| crystal | space group | theory | result |
|---|---|---|---|
| CsRb2AlSb2 | Ibam | r²SCAN+rVV10 | hole effective mass along a 0.55 m_0; hole effective mass along the c axis 0.65 m_0; b-axis hole effective mass 7.9 m_0 |
| C₅H₁₅Cl₂NPW | P1̄ | r²SCAN+rVV10 | hole effective mass at 4° from the a axis 3.5 m_0; hole mass m_h at 9° off the b-axis 20 m_0 |
| Nd₂(XeF₂)₅(AsF₆)₆ | C2/m | r²SCAN+rVV10 | b-axis hole effective mass 8.8 m_0 |
| Eu₂Mo₄O₁₅ | P1̄ | r2SCAN | hole mass 19° off [110] 26 m_0 |
| Cs₂GeBr₅F | I4mm | r²SCAN+rVV10 | in-plane (ab) hole effective mass 0.96 m_0 |
| WTe₃O₁₂ | P2 | r2SCAN | m_h* (19° from c*) 3.7 m_0; hole effective mass at 19° from the a axis 7.0 m_0 |
| Ga₂TeSe₂ | Cc | r²SCAN+rVV10 | hole eff. mass (10° from c) 0.32 m_0; hole eff. mass (10° from bc-plane normal) 1.4 m_0; b-axis hole effective mass 2.2 m_0 |
| PbZnIn₂O₆ | R3 | r2SCAN | in-plane (ab) hole effective mass 3.4 m_0; hole effective mass along the c axis 6.3 m_0 |
| ScF3 | R-3c | r2SCAN | in-plane (ab) hole effective mass 5.0 m_0; hole effective mass along the c axis 5.1 m_0 |
| K₂Mn₃(HPO₃)₄ | R3̄m | r²SCAN+U | in-plane (ab) hole effective mass 18 m_0 |
| BaMnGe₂Cl₈ | P1̄ | r²SCAN+U+rVV10 | hole mass 19° off [110] 5.2 m_0; hole mass 4° off [11̄0] 5.7 m_0; hole effective mass along the c axis 20 m_0 |
| ordered Ga₀.₅Al₀.₅S | C2/c | r²SCAN+rVV10 | m_h* (10° from c*) 0.42 m_0; hole effective mass at 10° from the a axis 0.97 m_0; b-axis hole effective mass 1.4 m_0 |
| KTlSeO₃ | P3̄m1 | r2SCAN | in-plane (ab) hole effective mass 11 m_0; hole effective mass along the c axis 0.57 m_0 |
| Pb₄LaSb₃O₁₃ | R3m | r2SCAN | in-plane (ab) hole effective mass 9.7 m_0 |
| Rb2In4O7 | P-31m | r2SCAN | in-plane (ab) hole effective mass 2.9 m_0; hole effective mass along the c axis 5.0 m_0 |
| CdCo₂F₆ | P3̄1m | r²SCAN+U | in-plane (ab) hole effective mass 9.9 m_0 |